First-principles data

AMSET without the carriers' screening of phonons (r2SCAN's bands fitted to HSE06's, with spin-orbit coupling) gives Pb4AsP3 (R-3, rhombohedral) a Seebeck coefficient with 10¹⁹ holes per cm³ at 600 K by AMSET of 503 μV/K and a rate at which polar phonons scatter holes in the pure crystal at 600 K of 40.2 per ps.
AMSET without the carriers' screening of phonons (r2SCAN's bands fitted to HSE06's, with spin-orbit coupling) predicts that CdSbAs (I212121, orthorhombic) (temperature: 600, bands: hse06, carriers: holes, doping: 19) has a Seebeck coefficient with 10¹⁹ holes per cm³ at 600 K by AMSET of 265 μV/K, a peak power factor with holes at 600 K by AMSET of 17.8 μW/(cm K²), a peak power factor with holes at 600 K by AMSET along the best axis of 21.3 μW/(cm K²), a ratio of the best axis's peak power factor with holes at 600 K by AMSET to the worst axis's at that doping of 1.3 and a peak figure of merit with holes at 600 K for an assumed lattice of 0.47.
AMSET without the carriers' screening of phonons (r2SCAN's bands fitted to HSE06's, with spin-orbit coupling) predicts that ScAsTe3 (Pnma, orthorhombic) (temperature: 600, bands: hse06, carriers: holes, doping: 19) has a Seebeck coefficient with 10¹⁹ holes per cm³ at 600 K by AMSET of 380 μV/K, a peak power factor with holes at 600 K by AMSET of 9.1 μW/(cm K²), a peak power factor with holes at 600 K by AMSET along the best axis of 34.3 μW/(cm K²), a ratio of the best axis's peak power factor with holes at 600 K by AMSET to the worst axis's at that doping of 1000 and a peak figure of merit with holes at 600 K for an assumed lattice of 0.32.
AMSET without the carriers' screening of phonons (r2SCAN's bands fitted to HSE06's, with spin-orbit coupling) gives CuTaWSe4 (Pmn21, orthorhombic) (temperature: 600, bands: hse06, carriers: holes, doping: 19) a Seebeck coefficient with 10¹⁹ holes per cm³ at 600 K by AMSET of 370 μV/K, a peak power factor with holes at 600 K by AMSET of 39.3 μW/(cm K²), a peak power factor with holes at 600 K by AMSET along the best axis of 57.6 μW/(cm K²), a ratio of the best axis's peak power factor with holes at 600 K by AMSET to the worst axis's at that doping of 4.3 and a peak figure of merit with holes at 600 K for an assumed lattice of 1.18.
AMSET without the carriers' screening of phonons (r2SCAN's bands fitted to HSE06's, with spin-orbit coupling) gives CuAu3Ga2Al2Te8 (P-4, tetragonal) (temperature: 600, bands: hse06, carriers: holes, doping: 19) a Seebeck coefficient with 10¹⁹ holes per cm³ at 600 K by AMSET of 355 μV/K, a peak power factor with holes at 600 K by AMSET of 17.3 μW/(cm K²), a peak power factor with holes at 600 K by AMSET along the best axis of 18.3 μW/(cm K²), a ratio of the best axis's peak power factor with holes at 600 K by AMSET to the worst axis's at that doping of 1.2 and a peak figure of merit with holes at 600 K for an assumed lattice of 0.69.
AMSET without the carriers' screening of phonons (r2SCAN's bands fitted to HSE06's, with spin-orbit coupling) predicts that Cu2HgZn2Si2Te8 (P-4) (temperature: 600, bands: hse06, carriers: holes, doping: 19) has a Seebeck coefficient with 10¹⁹ holes per cm³ at 600 K by AMSET of 368 μV/K, a peak power factor with holes at 600 K by AMSET of 13.7 μW/(cm K²), a peak power factor with holes at 600 K by AMSET along the best axis of 16.8 μW/(cm K²), a ratio of the best axis's peak power factor with holes at 600 K by AMSET to the worst axis's at that doping of 2.3 and a peak figure of merit with holes at 600 K for an assumed lattice of 0.59.
AMSET without the carriers' screening of phonons (r2SCAN's bands fitted to HSE06's, with spin-orbit coupling) predicts that MgCd2Sb6 (I4122, tetragonal) (temperature: 600, bands: hse06, carriers: holes, doping: 19) has a Seebeck coefficient with 10¹⁹ holes per cm³ at 600 K by AMSET of 438 μV/K, a peak power factor with holes at 600 K by AMSET of 35.8 μW/(cm K²), a peak power factor with holes at 600 K by AMSET along the best axis of 39.9 μW/(cm K²), a ratio of the best axis's peak power factor with holes at 600 K by AMSET to the worst axis's at that doping of 1.5 and a peak figure of merit with holes at 600 K for an assumed lattice of 1.08.
AMSET without the carriers' screening of phonons (r2SCAN's bands fitted to HSE06's, with spin-orbit coupling) predicts that InAlSb2 (R3m, rhombohedral) (temperature: 600, bands: hse06, carriers: holes, doping: 19) has a Seebeck coefficient with 10¹⁹ holes per cm³ at 600 K by AMSET of 291 μV/K, a peak power factor with holes at 600 K by AMSET of 26.1 μW/(cm K²), a peak power factor with holes at 600 K by AMSET along the best axis of 29.6 μW/(cm K²), a ratio of the best axis's peak power factor with holes at 600 K by AMSET to the worst axis's at that doping of 1.5 and a peak figure of merit with holes at 600 K for an assumed lattice of 0.76.
AMSET without the carriers' screening of phonons (r2SCAN's bands fitted to HSE06's, with spin-orbit coupling) predicts that Cd2SbAs (Pca21, orthorhombic) (temperature: 600, bands: hse06, carriers: holes, doping: 19) has a Seebeck coefficient with 10¹⁹ holes per cm³ at 600 K by AMSET of 314 μV/K, a peak power factor with holes at 600 K by AMSET of 21.0 μW/(cm K²), a peak power factor with holes at 600 K by AMSET along the best axis of 27.6 μW/(cm K²), a ratio of the best axis's peak power factor with holes at 600 K by AMSET to the worst axis's at that doping of 1.7 and a peak figure of merit with holes at 600 K for an assumed lattice of 0.79.
AMSET without the carriers' screening of phonons (r2SCAN's bands fitted to HSE06's, with spin-orbit coupling) predicts that Tl2GeTe3 (P21/c, monoclinic) (temperature: 600, bands: hse06, carriers: holes, doping: 19) has a Seebeck coefficient with 10¹⁹ holes per cm³ at 600 K by AMSET of 299 μV/K, a peak power factor with holes at 600 K by AMSET of 6.1 μW/(cm K²), a peak power factor with holes at 600 K by AMSET along the best axis of 9.8 μW/(cm K²), a ratio of the best axis's peak power factor with holes at 600 K by AMSET to the worst axis's at that doping of 3.0 and a peak figure of merit with holes at 600 K for an assumed lattice of 0.31.
AMSET without the carriers' screening of phonons (r2SCAN's bands fitted to HSE06's, with spin-orbit coupling) gives Hg2GeTe4 (I-4) (temperature: 600, bands: hse06, carriers: holes, doping: 19) a Seebeck coefficient with 10¹⁹ holes per cm³ at 600 K by AMSET of 302 μV/K, a peak power factor with holes at 600 K by AMSET of 13.6 μW/(cm K²), a peak power factor with holes at 600 K by AMSET along the best axis of 14.4 μW/(cm K²), a ratio of the best axis's peak power factor with holes at 600 K by AMSET to the worst axis's at that doping of 1.1 and a peak figure of merit with holes at 600 K for an assumed lattice of 0.49.
AMSET without the carriers' screening of phonons (r2SCAN's bands fitted to HSE06's, with spin-orbit coupling) predicts that LiCuAsP3 (P21, monoclinic) (temperature: 600, bands: hse06, carriers: holes, doping: 19) has a Seebeck coefficient with 10¹⁹ holes per cm³ at 600 K by AMSET of 474 μV/K, a peak power factor with holes at 600 K by AMSET of 60.7 μW/(cm K²), a peak power factor with holes at 600 K by AMSET along the best axis of 77.0 μW/(cm K²), a ratio of the best axis's peak power factor with holes at 600 K by AMSET to the worst axis's at that doping of 2.4 and a peak figure of merit with holes at 600 K for an assumed lattice of 1.93.
AMSET without the carriers' screening of phonons (r2SCAN's bands fitted to HSE06's, with spin-orbit coupling) predicts that MgZnSb2 (Pca21) (temperature: 600, bands: hse06, carriers: holes, doping: 19) has a Seebeck coefficient with 10¹⁹ holes per cm³ at 600 K by AMSET of 263 μV/K, a peak power factor with holes at 600 K by AMSET of 13.0 μW/(cm K²), a peak power factor with holes at 600 K by AMSET along the best axis of 15.9 μW/(cm K²), a ratio of the best axis's peak power factor with holes at 600 K by AMSET to the worst axis's at that doping of 1.6 and a peak figure of merit with holes at 600 K for an assumed lattice of 0.46.
AMSET without the carriers' screening of phonons (r2SCAN's bands fitted to HSE06's, with spin-orbit coupling) predicts that AgGaTe2 (I-42d) (temperature: 600, bands: hse06, carriers: holes, doping: 19) has a Seebeck coefficient with 10¹⁹ holes per cm³ at 600 K by AMSET of 341 μV/K, a peak power factor with holes at 600 K by AMSET of 18.8 μW/(cm K²), a peak power factor with holes at 600 K by AMSET along the best axis of 19.3 μW/(cm K²), a ratio of the best axis's peak power factor with holes at 600 K by AMSET to the worst axis's at that doping of 1.1 and a peak figure of merit with holes at 600 K for an assumed lattice of 0.63.
AMSET without the carriers' screening of phonons (r2SCAN's bands fitted to HSE06's, with spin-orbit coupling) gives Mg3BiN (P63/mmc, hexagonal) (temperature: 600, bands: hse06, carriers: holes, doping: 19) a Seebeck coefficient with 10¹⁹ holes per cm³ at 600 K by AMSET of 262 μV/K, a peak power factor with holes at 600 K by AMSET of 7.8 μW/(cm K²), a peak power factor with holes at 600 K by AMSET along the best axis of 10.3 μW/(cm K²), a ratio of the best axis's peak power factor with holes at 600 K by AMSET to the worst axis's at that doping of 3.9 and a peak figure of merit with holes at 600 K for an assumed lattice of 0.34.
AMSET without the carriers' screening of phonons (r2SCAN's bands fitted to HSE06's, with spin-orbit coupling) predicts that Se5S (P2/c, monoclinic) (temperature: 600, bands: hse06, carriers: holes, doping: 19) has a Seebeck coefficient with 10¹⁹ holes per cm³ at 600 K by AMSET of 429 μV/K.
AMSET without the carriers' screening of phonons (r2SCAN's bands fitted to HSE06's, with spin-orbit coupling) predicts that BiIrTe (P213) (temperature: 600, bands: hse06, carriers: holes, doping: 19) has a Seebeck coefficient with 10¹⁹ holes per cm³ at 600 K by AMSET of 392 μV/K.
AMSET without the carriers' screening of phonons (r2SCAN's bands fitted to HSE06's, with spin-orbit coupling) predicts that Zn2AuInTe4 (I-4, tetragonal) (temperature: 600, bands: hse06, carriers: holes, doping: 19) has a Seebeck coefficient with 10¹⁹ holes per cm³ at 600 K by AMSET of 348 μV/K, a peak power factor with holes at 600 K by AMSET of 17.6 μW/(cm K²), a peak power factor with holes at 600 K by AMSET along the best axis of 17.9 μW/(cm K²), a ratio of the best axis's peak power factor with holes at 600 K by AMSET to the worst axis's at that doping of 1.0 and a peak figure of merit with holes at 600 K for an assumed lattice of 0.68.
AMSET without the carriers' screening of phonons (r2SCAN's bands fitted to HSE06's, with spin-orbit coupling) predicts that AuS (C2/m) (temperature: 600, bands: hse06, carriers: holes, doping: 19) has a Seebeck coefficient with 10¹⁹ holes per cm³ at 600 K by AMSET of 413 μV/K, a peak power factor with holes at 600 K by AMSET of 32.6 μW/(cm K²), a peak power factor with holes at 600 K by AMSET along the best axis of 41.3 μW/(cm K²), a ratio of the best axis's peak power factor with holes at 600 K by AMSET to the worst axis's at that doping of 1.8 and a peak figure of merit with holes at 600 K for an assumed lattice of 1.12.
AMSET without the carriers' screening of phonons (r2SCAN's bands fitted to HSE06's, with spin-orbit coupling) predicts that AgAuAs2Te2 (C2, monoclinic) has a Seebeck coefficient with 10¹⁹ holes per cm³ at 600 K by AMSET of 440 μV/K and a rate at which polar phonons scatter holes in the pure crystal at 600 K of 16.6 per ps.
AMSET without the carriers' screening of phonons (r2SCAN's bands fitted to HSE06's, with spin-orbit coupling) gives Ag2InAlTe4 (I-4) (temperature: 600, bands: hse06, carriers: holes, doping: 19) a Seebeck coefficient with 10¹⁹ holes per cm³ at 600 K by AMSET of 382 μV/K, a peak power factor with holes at 600 K by AMSET of 14.8 μW/(cm K²), a peak power factor with holes at 600 K by AMSET along the best axis of 14.9 μW/(cm K²), a ratio of the best axis's peak power factor with holes at 600 K by AMSET to the worst axis's at that doping of 1.0 and a peak figure of merit with holes at 600 K for an assumed lattice of 0.59.
AMSET without the carriers' screening of phonons (r2SCAN's bands fitted to HSE06's, with spin-orbit coupling) gives CaPb4Se5 (I4/mmm) (temperature: 600, bands: hse06, carriers: holes, doping: 19) a Seebeck coefficient with 10¹⁹ holes per cm³ at 600 K by AMSET of 294 μV/K, a peak power factor with holes at 600 K by AMSET of 20.0 μW/(cm K²), a peak power factor with holes at 600 K by AMSET along the best axis of 23.1 μW/(cm K²), a ratio of the best axis's peak power factor with holes at 600 K by AMSET to the worst axis's at that doping of 1.6 and a peak figure of merit with holes at 600 K for an assumed lattice of 0.52.
AMSET without the carriers' screening of phonons (r2SCAN's bands fitted to HSE06's, with spin-orbit coupling) predicts that Li2Cu7NbV2Te12 (Cmm2) (temperature: 600, bands: hse06, carriers: holes, doping: 19) has a Seebeck coefficient with 10¹⁹ holes per cm³ at 600 K by AMSET of 387 μV/K, a peak power factor with holes at 600 K by AMSET of 17.5 μW/(cm K²), a peak power factor with holes at 600 K by AMSET along the best axis of 26.5 μW/(cm K²), a ratio of the best axis's peak power factor with holes at 600 K by AMSET to the worst axis's at that doping of 144.4 and a peak figure of merit with holes at 600 K for an assumed lattice of 0.75.
AMSET without the carriers' screening of phonons (r2SCAN's bands fitted to HSE06's, with spin-orbit coupling) gives HgCd2ZnSb4 (P21) (temperature: 600, bands: hse06, carriers: holes, doping: 19) a Seebeck coefficient with 10¹⁹ holes per cm³ at 600 K by AMSET of 262 μV/K, a peak power factor with holes at 600 K by AMSET of 26.8 μW/(cm K²), a peak power factor with holes at 600 K by AMSET along the best axis of 38.6 μW/(cm K²), a ratio of the best axis's peak power factor with holes at 600 K by AMSET to the worst axis's at that doping of 2.0 and a peak figure of merit with holes at 600 K for an assumed lattice of 0.87.